DFT results

crystal & symmetry & case & functional & HSE06 hole effective mass along the lightest direction [mₑ] & assured DOS mass m$_d$* for holes from HSE06 [mₑ] & HSE06 hole complexity factor & assured p-type complexity factor at the HSE06 level & HSE06 minimum direct VB1–VB2 splitting near the VBM [eV] \\
\hline
Cd$_8$F$_{11}$Te$_5$Tl$_5$ & P$\bar{4}$m2, #115 & carriers: holes & HSE & 0.69 & 1.42 & 3.7 & 0.5 & 0.05 \\